DFT results

r2SCAN run on In₃P₂Sb (space group Cm, No. 8), Zn_In (site 6 of 6), substitution level 1/18 (remark: doubtful) finished: energy of substitution = 0.18 eV
SevenNet-0 (machine-learned potential) run on IrY₂Si₂ (space group P4/mbm, No. 127) finished: min. optical phonon freq. at Γ (imag. as negative) = 53.15 cm^-1
HSE06 run on Cu₂LaP₂ (space group I4/mmm, No. 139), (101) facet, 11.0 Å thick finished: near-Fermi-level density of states (DOS, window half-width ≈ 0.2 eV) = 0.234 states/eV per atom
vdW-DF-C09 run on Ti₃HfC₂N₂ (space group P4mm, No. 99), (110) facet, 8.7 Å thick finished: near-Fermi-level density of states (DOS, window half-width ≈ 0.2 eV) = 0.224 states/eV per atom